| Formula | System | Theory | Remark | Result |
|---|---|---|---|---|
| clean W(110) | reaction C6H6N* + NH3 → aniline + NH2* at a full inhibitor layer of aniline (bound by aniline → C6H6N* + ½ H2; 2.0 per nm²), slab cell with a surface area of 1.48 nm² | optB88-vdW//r2SCAN+rVV10 | r2SCAN+rVV10 missed its lab check on layers' densities and losses; a higher saddle may lie on the way; the reference surface relaxed to a lower form | barrier height measured from the adsorbed state 0.64 eV; apparent barrier (transition state vs. separated reactants) -0.06 eV |
| Si(100)-(2×1):OH,H (one pair per dimer, OH confined to one side of the dimer row) | reaction O-[C3H9Si]* + Ru(EtCp)2 → O-Ru(EtCp)* + [C3H9Si]EtCp (Ru(EtCp)2 = bis(ethylcyclopentadienyl)ruthenium) at a full inhibitor layer of (dimethylamino)trimethylsilane (bound by SiMe3(NMe2) + H* → SiC3H9* + C2H7N; 3.4 per nm²), slab cell with a surface area of 1.18 nm² | HSE06-D3(BJ)//r2SCAN+rVV10 | not checked against measurements; crowded by its periodic images; from a constrained structure, not a true saddle | barrier height measured from the adsorbed state 6.87 eV |
| amorphous SiOCN with 11% H (modelled as Si40O40N18C10H14) | reaction Si-N + NH3 → Si-NH2 + H-N of one molecule with one Si-N bond, mean over 3 typical bonds | r2SCAN on r2SCAN+rVV10 geometries | barely checked against measurements; the glass is a bond-switching model; probably about 0.2 eV too low, to judge by coupled cluster on molecules; at some sites the attacked bond doesn't fully break; at some sites a higher saddle may lie on the way; at some sites it includes the molecule's move from another atom, where it may react more easily | E_TS − E(lowest state of the molecule beside the bond) 2.66 eV |
| β-Si3N4(0001) with 6.0 NH2 and 6.0 NH per nm² | reaction N-H* + SiH(NMe2)3 → N-Si(NMe2)3* + H2 (first ligand exchange), 1.50 nm² cell | RPBE//r2SCAN+rVV10 | r2SCAN+rVV10 missed its lab check on barriers | ΔE‡ (from the adsorbed state) 2.61 eV; apparent activation energy (TS relative to the separated reactants) 3.06 eV; reverse activation barrier measured from the adsorbed final state 1.33 eV |
| Ge(110) surface with each topmost Ge atom bonded to one H atom | etch step (*Ge)(*GeH)2GeH + H2O(g) → (*Ge)(*GeH)2Ge(OH) + H2(g) (H2O replacing H), 1.36 nm² slab model | HSE06-D3(BJ)//r2SCAN+rVV10 | r2SCAN+rVV10 missed its lab check on barriers | barrier height ΔE‡ above the adsorbed pre-reaction complex 1.87 eV; E(TS) − E(separated reactants) 1.74 eV; E(TS) − E(adsorbed products) 1.72 eV; overall E_a (max. rise from any state to a later one, incl. desorption) 1.87 eV |
| 4H-SiC(0001):H | reaction SiHCl(g) + H* → SiH2Cl* (insertion in a surface bond) at a surface Si atom, lateral cell area of 0.98 nm² | HSE06-D3(BJ)//r2SCAN+rVV10 | not checked against measurements | ΔE‡ (from the adsorbed state) 0.14 eV; apparent activation energy (TS relative to the separated reactants) -0.49 eV; activation energy of the reverse reaction 1.72 eV |
| clean Mo(110) | reaction OctPO3H2 → C8H18O3P* + H* (by O-H scission; OctPO3H2 = octylphosphonic acid), slab cell with a surface area of 1.54 nm² | r2SCAN+rVV10 | this method missed its lab check on barriers; crowded by its periodic images | barrier height measured from the adsorbed state 0.14 eV; apparent barrier (transition state vs. separated reactants) -2.35 eV |
| a-Al2O3 with a surface OH coverage of 7.2 per nm² | reaction C3H9Si* + H2 → C3H10Si + H* at a full inhibitor layer of chlorotrimethylsilane (bound by SiMe3Cl + H* → SiC3H9* + HCl; 2.7 per nm²), slab cell with a surface area of 1.11 nm² | optB88-vdW//r2SCAN+rVV10 | r2SCAN+rVV10 missed its lab check on layers' densities and losses; one patch of a glass that a learned potential made; the slab has a lower form | barrier height measured from the adsorbed state 2.37 eV; apparent barrier (transition state vs. separated reactants) 2.26 eV; reaction energy before product desorption, relative to the separated reactants 1.04 eV; reaction energy to the fully separated products, referenced to the separated reactants 1.53 eV; ΔE_des (gaseous product) 0.49 eV |
| clean Ga-adatom GaN(0001)-(2×2) surface | reaction GeH4(g) → GeH3* + H* (dissociative adsorption; GeH3 goes to the Ga rest atom and H to the Ga adatom) at an adatom and the nearest rest atom (bare Ga and bare Ga), lateral cell area of 1.05 nm² | RPBE//r2SCAN+rVV10 | r2SCAN+rVV10 missed its lab check on barriers | ΔE‡ (from the adsorbed state) 0.63 eV; apparent activation energy (TS relative to the separated reactants) 0.75 eV; activation energy of the reverse reaction 1.59 eV; overall kinetic barrier (largest cumulative energy climb between any state and a later one) 0.75 eV |
| a-SiO2 surface with OH coverage of 4.1 nm⁻² | etch step (*O)Si(OH)3 + H2O(g) → *OH + Si(OH)4(g) (H2O breaking the last Si-O back bond, with a neighbouring group of the surface as the proton's relay; once the site has reacted with 2 H2O), four-coordinate Si site, Si-O = 1.61/1.61/1.63/1.65 Å in the initial state, 1.63 Å bond dissociates, 1.45 nm² periodic cell | HSE06-D3(BJ)//r2SCAN+rVV10 | r2SCAN+rVV10 missed its lab check on barriers; one patch of a glass that a learned potential made; one site of one small amorphous model; the surface is metastable, as it has a lower form | barrier height ΔE‡ above the adsorbed pre-reaction complex 1.50 eV; E(TS) − E(separated reactants) 0.81 eV; E(TS) − E(adsorbed products) 1.04 eV; overall E_a (max. rise from any state to a later one, incl. desorption) 1.56 eV |
| H-covered Ge(001)-2×1, with its top layer of Si | reaction H* + H* → H2(g) (recombinative desorption) at the two atoms of one dimer (Si-H and Si-H), lateral cell area of 2.56 nm² | r2SCAN+rVV10 | this method missed its lab check on barriers | reaction barrier 2.64 eV; reverse activation barrier measured from the adsorbed final state 0.52 eV |
| fluorinated silicate glass (SiOF) containing 7 at.% F (Si36F8O68 cell) | reaction Si-O + HF → Si-F + H-O of one molecule with one Si-O bond, at the bond with the lowest TS energy found | rev-vdW-DF2 on r2SCAN+rVV10 geometries | barely checked against measurements; the glass is a bond-switching model; probably about 0.2 eV too low, to judge by coupled cluster on molecules; the attacked bond doesn't fully break | E_TS − E(lowest state of the molecule beside the bond) 0.96 eV |
| amorphous Si2N2O with 1.7 NH2, 3.4 OH and 3.4 NH per nm² | reaction aniline → NHPh* + H* (by N-H scission, opening one of the surface's Si-N bonds), 1.18 nm² cell | optB88-vdW//r2SCAN+rVV10 | r2SCAN+rVV10 missed its lab check on barriers; its edge-sharing tetrahedra may be unusually reactive; one patch of a glass that a learned potential made; the slab has a lower form | barrier height measured from the adsorbed state 1.67 eV; apparent barrier (transition state vs. separated reactants) 0.75 eV |
| otherwise clean Si0.25Ge0.75(001)-2×1 | reaction H* + H* → H2(g) (recombinative desorption) at neighbouring atoms of two dimers in one row (Si-H and Si-H), 2.51 nm² cell | HSE06-D3(BJ)//r2SCAN+rVV10 | r2SCAN+rVV10 missed its lab check on barriers; one random arrangement of the alloy | reaction barrier 2.02 eV; reverse activation barrier measured from the adsorbed final state 0.39 eV |
| bare TiN(100) surface | reaction [C4H9S]* + Hf(NMe2)4 → NMe2* + [C4H9S]Hf(NMe2)3 (Hf(NMe2)4 = tetrakis(dimethylamido)hafnium) at a full inhibitor layer of butanethiol (bound by BuSH → C4H9S* + ½ H2; 5.6 per nm²), less one molecule per cell,, slab cell with a surface area of 1.78 nm² | optB88-vdW//r2SCAN+rVV10 | not checked against measurements; from a constrained structure, not a true saddle; its electronic state is in doubt; the reference layer relaxed to a lower form | barrier height measured from the adsorbed state 3.51 eV |
| a-TiO2 with a surface OH coverage of 4.1 per nm² | reaction C6H6N* + H* → aniline at a full inhibitor layer of aniline (bound by aniline + OH* → C6H6N* + H2O; 2.7 per nm²), slab cell with a surface area of 1.46 nm² | rev-vdW-DF2//r2SCAN+rVV10 | r2SCAN+rVV10 missed its lab check on layers' densities and losses; one patch of a glass that a learned potential made | activation energy barrier 0.50 eV; reaction energy ΔE, products in the adsorbed state -0.25 eV; E_rxn, separated final state 0.97 eV; ΔE_des (gaseous product) 1.21 eV |
| hydroxylated monoclinic ZrO2(-111) surface with a bridging OH density of 4.5 nm⁻² | reaction O-H* + AlMe2Cl → O-AlMeCl* + CH4 (first ligand exchange), lateral cell area of 1.33 nm² | ωB97M-V//r2SCAN+rVV10 | r2SCAN+rVV10 missed its lab check on barriers; a lower path may exist | ΔE‡ (from the adsorbed state) 0.80 eV; apparent activation energy (TS relative to the separated reactants) -1.84 eV; reverse activation barrier measured from the adsorbed final state 1.78 eV |
| otherwise bare GaAs(110) | reaction Ga(CH3)2* → GaCH3* + CH3* (decomposition of an adsorbed fragment; the group's CH3 moves to a surface Ga atom that is bonded to its site, and its Ga atom bonds to a surface As atom that is two bonds from its site) at two bonded surface atoms (Ga-CH3 and As-Ga(CH3)2), lateral cell area of 1.35 nm² | HSE06-D3(BJ)//r2SCAN+rVV10 | r2SCAN+rVV10 missed its lab check on barriers; a lower path may exist | reaction barrier 0.71 eV; activation energy of the reverse reaction 0.46 eV |
| native copper oxide modeled as Cu2O(100) with 5.6 bridging OH nm⁻² | reaction HfCpCl3 → Hf(C5H5)Cl2* + Cl* (with one of the surface's OH pulled off it and onto the Hf, so that the unit has no bond to the surface; HfCpCl3 = trichloro(cyclopentadienyl)hafnium), slab cell with a surface area of 1.43 nm² | r2SCAN+rVV10 | this method missed its lab check on barriers; an approximate top, which may be no true saddle; includes a rearrangement of the surface | barrier height measured from the adsorbed state 0.18 eV |
| MoO3(010) (α phase, bare surface) | ligand transfer O* + COCl2 → O-COCl* + Cl*, which hands Cl to a top Mo atom (originally bonded to 6 O), A = 1.29 nm² per surface cell | HSE06-D3(BJ)//r2SCAN+rVV10 | not checked against measurements; the slab may be too thin | barrier height measured from the adsorbed state 2.00 eV; energy of the transition state relative to the isolated reactants 1.69 eV; activation energy of the reverse reaction 1.17 eV; overall barrier height, max(E_j − E_i) for state j after state i 2.00 eV |